DFT results

clean (001) surface of InAs in the β2(2×4) structure, reaction H2(g) → H* + H* (dissociative adsorption) at the two atoms of one dimer (bare As and bare As), top-dimer site, 2.96 nm² simulation cell
functional: r²SCAN+rVV10
H-As distance at the transition state (a bond that the reaction forms, shorter of two): 1.65 Å
H-As distance at the transition state (a bond that the reaction forms, longer of two): 1.73 Å
H-H distance at the transition state (a bond that the reaction breaks): 1.26 Å
lower bound on the transition state's imaginary frequency: 1368 cm-1